Computed values

At the PBEsol level, the (112̄0) surface plane of rhombohedral SrMg₂Rh (space group R3m) (film thickness 4.6 Å) shows a γ_surf of 0.6 J m-2.
At the r²SCAN level, the (101̄1) surface plane of hexagonal YCr₆Ge₆ (space group P6/mmm) (film thickness 7.7 Å) (remark: doubtful) shows a γ_surf of 1.2 J m-2.
At the vdW-DF-cx level, the (0 1 0) surface plane of monoclinic Cd₃Se₂Te (space group Cc) (film thickness 7.6 Å) (remark: doubtful: it includes the strain energy of another functional's geometry) shows a γ_surf of 0.3 J m-2.
At the PET-OMat-S (machine-learned potential) level, the (0 1 0) surface plane of monoclinic Y₆CSe₅ (space group C2/m) (film thickness 17.8 Å) shows a γ_surf of 0.6 J m-2.
At the MS-PBEl level, the (1 1 0) surface plane of cubic Ba₂P (space group Fd3̄m) (film thickness 11.6 Å) (remark: doubtful: it includes the strain energy of another functional's geometry) shows a γ_surf of 0.4 J m-2.
At the HSE06 level, the (101̄0) surface plane of hexagonal Y₃AgAl₃Ge₂ (space group P6̄2m) (film thickness 12.1 Å) (remark: doubtful: it includes the strain energy of another functional's geometry) shows a γ_surf of 1.1 J m-2.
At the PET-MAD-S 1.6 (machine-learned potential) level, the (1 1 0) surface plane of cubic LiNbOsSn (space group F4̄3m) (film thickness 8.9 Å) shows a γ_surf of 1.6 J m-2.
At the r²SCAN level, the (112̄0) surface plane of trigonal SrMg₂F₆ (space group P3̄1m) (film thickness 10.5 Å) (remark: doubtful: it includes the strain energy of another functional's geometry) shows a γ_surf of 0.8 J m-2.
According to MACE-MPA-0 (machine-learned potential), the (100) surface of VO2 (space group P-1) (9.2 Å film) has a γ_surf of 0.5 J m-2.
According to HISS, the (0001) surface plane of rhombohedral Ag₈Cu (space group R3̄) (film thickness 20.8 Å) (remark: doubtful: it includes the strain energy of another functional's geometry) has a γ_surf of 0.8 J m-2.
According to r²SCAN, the (0 0 1) surface plane of orthorhombic Hf₂Au₈Zn (space group Immm) (film thickness 19.0 Å) has a γ_surf of 1.4 J m-2.
According to HSE06, the (101̄0) surface plane of hexagonal EuCdSn (space group P6₃mc) (film thickness 16.9 Å) (remark: doubtful: it includes the strain energy of another functional's geometry) has a γ_surf of 1.1 J m-2.
At the r²SCAN level, the (1 0 0) surface plane of tetragonal YbMn₂Ge₂ (space group I4/mmm) (film thickness 7.8 Å) (remark: doubtful: it includes the strain energy of another functional's geometry) shows a γ_surf of 1.6 J m-2.
According to PBEsol, the (0 0 1) surface plane of rock-salt erbium monosulfide (film thickness 10.9 Å) (remark: not the ground state; doubtful: the cells may be in different spin or electronic states, so their differences needn't come from the stated change) has a γ_surf of 0.6 J m-2.
At the PBEsol level, the (0 0 1) surface plane of orthorhombic indium(II) bromide (InBr₂) (space group Pnna) (film thickness 5.2 Å) shows a γ_surf of 0.0 J m-2.
At the HSE06 level, the (101̄0) surface plane of hexagonal BeZn₂STe₂ (space group P6₃mc) (film thickness 3.5 Å) shows a γ_surf of 0.2 J m-2.